{"compound": "Cu2SnCl6", "space_group": "R3", "system": "ε_biax = +3% in the (0001) plane", "method": "r2SCAN+D3(BJ)-ATM+SOC", "calculated minimum direct energy gap [eV]": 0.864}
{"compound": "Mg2Si2PSbAs2", "space_group": "C2", "system": "ε_biax = -1.5% in the (001) plane", "method": "HSE06", "calculated minimum direct energy gap [eV]": 1.506}
{"compound": "Cu2CdSiSe4", "space_group": "Pmn2_1", "method": "PBEsol", "calculated minimum direct energy gap [eV]": 0.383}
{"compound": "chalcopyrite-type LiPN2", "method": "HSE06@PBE", "calculated minimum direct energy gap [eV]": 5.969}
{"compound": "Al3BN3P", "space_group": "P3m1", "system": "cell parameters taken from Ga3BN3P", "method": "HISS", "calculated minimum direct energy gap [eV]": 2.758}
{"compound": "Ge5SSe3Te", "space_group": "R3m", "system": "-1% biaxial strain in the (0001) plane", "method": "HSEsol", "calculated minimum direct energy gap [eV]": 0.623}
{"compound": "Ba4Zn2As3P", "space_group": "Cm", "method": "PBEsol0", "calculated minimum direct energy gap [eV]": 1.962}
{"compound": "ScAuO2", "space_group": "P6_3/mmc", "method": "PBE0+SOC", "calculated minimum direct energy gap [eV]": 3.403}